First-principles data

interstitial O near the interface of SiO2 on Si(001) under 1.5% biaxial compression, 1.8 Å into the amorphous SiO2 from interface 1, bonded to 2 Si at charge -1, bonded to 2 Si at charge -2 by TASK (remark: one site in one model; shallow levels aren't counted; its rebonding leaves an atom further out short of a bond; the defect moves or rebonds away from this site; a lower state of another sort isn't counted) => charge state stable for all Fermi levels in the Si band gap -1 e